Calculated properties

1. low-density a-InGaZnO₄ (ρ = 5.24 g/cm³), Zn atom (neighbours O at 1.98, 2.04, 2.09 and 2.14 Å; nearest metal Zn at 2.90 Å; 1.67 Å from the defect) at an O vacancy (charge +2; the missing O was bonded to 2 Ga and 1 Zn; nearest metals Zn at 1.7 Å, Ga at 2.6 Å, Ga at 2.8 Å, Ga at 3.6 Å and Ga at 3.7 Å): r²SCAN (remark: not checked against measurements; a learned potential made the glass; includes a lasting rearrangement of the glass; without the cell's charged background, about 0.2 eV higher per unit of positive charge; with the core hole its sign may differ) initial-state contribution to the Zn 1s binding energy shift from the average over Zn atoms in the defect-free film 0.67 eV, initial-state zinc 1s core-electron binding energy minus that of the same atom without the defect 0.47 eV